DFT results

ZrSiO₄ with an amorphous structure, reaction Zr-O + H2O → Zr-OH + H-O of one molecule with one Zr-O bond, at one 2.23 Å bond picked as typical, with the attacked Zr bonded to 7 O, and the leaving O to 4 Zr at angles of 97°, 109° and 140° to the bond by PBE0-D3(BJ) on r2SCAN+rVV10 geometries (remark: barely checked against measurements; a learned potential made the glass; other bonds change too; probably about 0.2 eV too low, to judge by coupled cluster on molecules; the search is unsure in glasses with a metal; the attacked bond doesn't fully break) => ETS (vs. free gas + empty glass) 1.11 eV
baddeleyite-type hafnia, complex of a nitrogen-for-oxygen substitution and an aluminum-for-hafnium substitution, charge +3, spin 1/2, on the O site with 3 Hf at a mean 2.08 Å, about C1 symmetry, nucleus: Al with 4 O at 1.81 to 1.89 Å and 1 N at 1.92 Å, part of the defect, 1.92 Å from the atom with the most spin by DD-PBE0 on HSE06 geometries => quadrupole coupling constant CQ(²⁷Al) 11.4 MHz, integrated spin magnetization in the atom's Voronoi volume 0.011 electrons
yttrium and tantalum co-doped HfO₂, antipolar orthorhombic phase (Pbca), at 12.5% and 12.5% of cation sites, respectively, stress-free, one quasi-random Hf24Y4Ta4O64 cell by HSE06 on r2SCAN+rVV10 geometries (remark: not checked against measurements) => theoretical E_gap (counting any defect levels) 5.11 eV
the reaction Ir(hfac)* + O* → Ir(CF3C(O)CC(CF3)O)* + OH* on Ir(111), hfac: hexafluoroacetylacetonate by r2SCAN+rVV10//rev-vdW-DF2 (remark: the same calculation in rev-vdW-DF2 missed its lab check; the barrier may be too low, as DFT didn't follow the whole path) => barrier height from the separately adsorbed reactants 1.79 eV